Computed values

Al2As3GaInP (Pm, #6), biaxially strained by +1% in the (001) plane | GGA-PBEsol | longest P bond length in the first coordination shell 2.551 angstrom | (001) out-of-plane strain -0.582 %
Bi3Se4 (R-3m, #166), uniaxially strained by +1.6% along [1-100] | GFN1-xTB (tight binding) | energy difference ΔE with respect to the unstrained lattice -11.96 meV/atom | uniaxial normal stress (compression negative) -1.511 GPa
YScInN3 (P3m1), -0.8% biaxial strain in the (10-10) plane | PBE0 | calculated band gap 2.94 eV
HfC (R3m), +2.4% biaxial strain in the (11-20) plane | GGA-PBEsol | a 3.642 angstrom | c 92.88 angstrom | ρ 10.04 g/cm3 | mean nearest-neighbour distance 2.160 angstrom | min. C–1NN distance 2.142 angstrom | longest C bond length in the first coordination shell 2.206 angstrom [experiment: unstrained HfC (cubic, Fm-3m): density = 12.76 g/cm³ (theoretical (fully dense))]